DFT results

Formula, Symmetry, Case, Method, Remark, Hole mass (harmonic mean over directions) [m_e]
BiAuCl4, "C2/m, #12", -, mBJ, doubtful, 2.860
NbTaLi2O6, "R-3, #148", +1% uniaxial strain along [1-100], PW91, doubtful, 1.843